First-principles data

Crystal  Symmetry  Method  Electronic density of states near the Fermi level (within about 0.2 eV) [states/eV per atom]  avg. Fermi velocity vF [10⁵ m/s]  Spin polarization near the Fermi level [%]  Largest atomic spin magnetic moment [μB]
cubic NdS  Fm-3m  r²SCAN  1.152  2.404  73.61  3.313